Compound	Space group	Case	Theory	Remark	Result
Fe5Al3	No. 65	-	PET-OMat-S (machine-learned potential)	-	cell volume per atom 12 A^3/atom
SnGeN2	R-3m	-	PET-OMat-S (machine-learned potential)	-	bulk modulus K 127 GPa
LuWO4	Cmmm	-	DFT (r2SCAN)	-	D_calc 9.341 g/cm³; mean nearest-neighbour (NN) spacing 1.990 Å; a 6.722 Å; b lattice parameter 6.858 Å; cell parameter along the c axis 3.261 Å; average distance from the Lu site to its 6 nearest neighbors 2.200 Å
InB3N4	No. 38	+0.75% biaxial strain in the (010) plane	hybrid DFT (HSE06)	-	cell volume per atom 10 A^3/atom
Ba2CuInO3S	No. 129	+1.5% shear strain between [110] and [001]	DFT-PBEsol	doubtful: the cells may differ in a second way, such as a distortion that only some of them made, so their differences needn't come from the stated change	ΔE vs. the undeformed cell 0.457 meV per atom
Ti6MnCo	No. 47	-	DFT (r2SCAN)	-	theoretical band-gap energy 0.0 eV
UCo2Ge2	No. 139	+1.6% biaxial strain in the (001) plane	OFR2	doubtful: the run may have ended in a false, metastable or unconverged electronic or spin state	near-Fermi-level density of states (DOS, window half-width ≈ 0.2 eV) 0.800 states/eV per atom; near-E_F spin polarization 17.84 %; maximum site-projected spin moment 2.000 μ_B
FeGaAl	No. 107	at 6 GPa	DFT (r2SCAN)	-	theoretical band-gap energy 0.3 eV
Pd4CoNiIn6	I4/mmm	-	SevenNet-0 (machine-learned potential)	-	softest optical mode frequency at q = 0 (negative if unstable) 39.30 1/cm
C4H16B5NO11	P1	-	rVV10	doubtful: the cell isn't fully relaxed	hole conductivity effective mass (directional harmonic mean) 8.052 m₀
Mn2OsSi	No. 216	-	WC	-	near-Fermi-level density of states (DOS, window half-width ≈ 0.2 eV) 0.346 states/eV per atom; ⟨v_F⟩ 2.425 10⁵ m/s; near-E_F spin polarization 70.51 %; maximum site-projected spin moment 2.419 μ_B
MnWCo3	No. 9	-	GAM	doubtful: it includes the strain energy of another functional's geometry	formation energy from the elements 0.3 eV per atom